Calculations on the reaction HBr(g) → HBr(surface, split or whole) on HBr-adsorbed rutile SnO$_2$(110) (surface density 3.1 HBr nm⁻², no preadsorbed species) (1.29 nm² cell) with RPBE//r²SCAN+rVV10 (remark: not checked against measurements; sensitive to the slab's thickness) yield an average reaction energy from zero to this coverage of -1.47 eV and a mean energy of reaction for raising the coverage from 2.3 per nm² to this value of -1.02 eV.